Simulation summary

formula  space group  case  functional  remark  result  observed
La2YAl3O9  Cmmm  +2.4% biaxial strain in the (001) plane  optB88-vdW  -  CBM effective mass 0.52 m0  -
Sn$_2$Si$_2$CGe$_3$  R3m, rhombohedral  -  r2SCAN  -  unit-cell parameter a 3.948 angstrom; unit-cell edge length c 39.21 angstrom; mass density 4.927 g/cm3; nearest-neighbor distance averaged over all atoms 2.370 angstrom; minimum distance from Sn to its nearest neighbors 2.201 angstrom; longest Sn–X distance (X = first-shell neighbor) 2.593 angstrom  -
C$_3$Si  P$\bar{4}$m2, tetragonal  -2% isotropic strain within the (001) plane  Tersoff (force field)  -  total energy per atom referenced to zero strain 77.89 meV per atom; average in-plane stress (σ$_{xx}$ + σ$_{yy}$)/2 (tensile > 0) -52.29 GPa  -
PbCaF4  R-3m  -  PET-MAD-S 1.6 (machine-learned potential)  -  polycrystalline shear modulus in the Voigt-Reuss-Hill approximation 29.17 GPa; Hill-averaged Young's modulus 77.46 GPa; C$_{11}$ 109.1 GPa; C$_{12}$ 56.81 GPa; C$_{13}$ 57.05 GPa; C$_{33}$ 115.4 GPa  -
In$_4$C$_3$N  Pm$\bar{3}$m, cubic  -  PBEsol  -  volume per atom 13.3 Å³ per atom  -
Ca3Ag3SbPAs  P-6  -0.5% biaxial strain in the (0001) plane  PBEsol  -  total energy per atom referenced to zero strain 0.432 meV per atom; average in-plane stress (σ$_{xx}$ + σ$_{yy}$)/2 (tensile > 0) -0.607 GPa  -
marcasite-type CoSb$_2$  -  -  vdW-DF-C09  -  electronic density of states near the Fermi level (within about 0.2 eV) 0.322 states/eV per atom  -
SnCdS$_2$  P4/mmm, tetragonal  -  r2SCAN  doubtful  average Fermi velocity 7.243 10⁵ m/s  -
Ni4GeSi  Pmmn  -  r2SCAN  doubtful: it includes the strain energy of another functional's geometry  ΔE$_f$ -0.36 eV atom⁻¹  -
ordered Sn$_{0.5}$Ge$_{0.5}$O$_2$  Cmmm, orthorhombic  uniaxial [010] strain of +2.4%, laterally clamped  PBEsol  -  nearest-neighbor distance averaged over all atoms 1.939 angstrom; minimum distance from Ge to its nearest neighbors 1.897 angstrom; longest Ge–X distance (X = first-shell neighbor) 1.958 angstrom  -
MnFeCo$_3$Pd$_3$  P4mm, tetragonal  -0.8% isotropic strain within the (001) plane  MACE-MPA-0 (machine-learned potential)  -  volume per atom 13.3 Å³ per atom  -
L12 Ni$_3$Pd  Pm$\bar{3}$m, cubic  -  PET-OMat-S (machine-learned potential)  -  bulk modulus K 188 GPa  -
NaBiTi$_2$O$_6$  P4/mmm, tetragonal  -  WC  doubtful  directionally averaged hole effective mass (harmonic mean) 1.555 m0  -
ordered Sn$_{0.5}$GeSi$_{1.5}$N$_4$  C2, monoclinic  -2% isotropic strain within the (001) plane  HSE06@PBE  -  calculated energy gap 3.75 eV  -
ZrTi3O8  P2  +1.6% uniaxial strain along [001]  HSE03  -  calculated energy gap 4.02 eV  -
Mn$_3$ZnC  Pm$\bar{3}$m, cubic  FM spin arrangement  rSCAN  -  net spin moment 1.74 μB per atom  Mn3ZnC (perovskite, Pm-3m): saturation moment per atom 0.948 μB (ferromagnetic, per Mn atom)